Hf2GaAl (space group P21/m, monoclinic) by r²SCAN → interband ε2 (0.5 eV) 30, interband ε2 (0.75 eV) 21, interband ε2 (1 eV) 18, interband ε2 (1.25 eV) 16, interband ε2 (1.5 eV) 15, interband ε2 (2 eV) 15
AuGeTe (space group Pmn21, orthorhombic) by r2SCAN+rVV10 → interband ε2 (0.5 eV) 10, interband ε2 (0.75 eV) 5.0, interband ε2 (1 eV) 6.0, interband ε2 (1.25 eV) 6.1, interband ε2 (1.5 eV) 9.7, interband ε2 (2 eV) 22
La2AgIn3 (space group P3m1) by r²SCAN → interband ε2 (3 eV) 11, interband ε2 (5 eV) 7.7
Sr2InBi5 (space group I4/mmm, tetragonal) by r2SCAN+rVV10 → interband ε2 (3 eV) 7.2, interband ε2 (5 eV) 5.3
B82-Zr2Al (space group P63/mmc) by r²SCAN → interband ε2 (3 eV) 18, interband ε2 (5 eV) 7.2
Cs2Na(CO3)2 (space group R-3m, rhombohedral) by r²SCAN → interband ε2 (0.5 eV) 0.00, interband ε2 (0.75 eV) 0.00, interband ε2 (1 eV) 0.00, interband ε2 (1.25 eV) 0.25, interband ε2 (1.5 eV) 3.6, interband ε2 (2 eV) 0.60
MgNiCu2 (space group I4/mmm, tetragonal) by r²SCAN → interband ε2 (0.5 eV) 45, interband ε2 (0.75 eV) 37, interband ε2 (1 eV) 29, interband ε2 (1.25 eV) 21, interband ε2 (1.5 eV) 17, interband ε2 (2 eV) 17
Mg5Rh6Al (space group Immm, orthorhombic) by r²SCAN → interband ε2 (3 eV) 9.4, interband ε2 (5 eV) 5.8
Mg8CuZn4 (space group I4/m, tetragonal) by r²SCAN → interband ε2 (0.5 eV) 204, interband ε2 (0.75 eV) 106, interband ε2 (1 eV) 68, interband ε2 (1.25 eV) 45, interband ε2 (1.5 eV) 24, interband ε2 (2 eV) 11
Sc3Cu2Zn (space group P-3m1) by r²SCAN → interband ε2 (0.5 eV) 55, interband ε2 (0.75 eV) 19, interband ε2 (1 eV) 9.6, interband ε2 (1.25 eV) 11, interband ε2 (1.5 eV) 9.5, interband ε2 (2 eV) 9.0
Sr2Pt2Si (space group C2/c, monoclinic) by r²SCAN → interband ε2 (3 eV) 8.2, interband ε2 (5 eV) 6.9
Y5Cu4Zn (space group P4/mmm, tetragonal) by r²SCAN → interband ε2 (3 eV) 7.6, interband ε2 (5 eV) 7.9